Calculated properties

Within r²SCAN, a single H atom inserted into amorphous TiSi (in one cell, at the highest saddle of the easiest endless path, with nearby atoms Si 1.71, Ti 1.73, Ti 1.74 Å away) (remark: a learned potential made the glass) is found to have a Bader atomic charge q(H) of -0.78 e, an estimated hydrogen partial volume v_H of 2.7 Å3 and a largest displacement of any host atom (here Si) of 0.14 Å.
The band of the C-H stretch of CH3 bonded to N (the higher in wavenumber of 2 such; 2 modes per cell) at the reacting site before the step NMe2* + H* → HNMe2 (earlier: HNMe2 dissociates at a bond to H) on Ru(0001) with no preadsorbed species (1.0 nm² cell) was studied in r²SCAN+rVV10 (remark: not checked against measurements), where its IIR per cell (E ⊥ surface) equals 27 km/mol.